formula; case; theory; remark; stored energy E_stored of the relaxed displacement damage from a primary knock-on atom of 7.57 eV [eV]; stored energy E_stored of the relaxed displacement damage from a primary knock-on atom of 8.29 eV [eV]
ordered In₀.₅Ga₀.₅As; Ga recoil, near-[-1-1-1] kick (about 3° off) in CuAu-ordered zinc blende, 144-atom cell, T = 0 K, struck atom bonded to 4 As, 68° from the nearest bond, line passing 2.2 Å from the In atom 3.5 Å ahead; r2SCAN molecular dynamics; not checked against measurements; 4.65; 4.65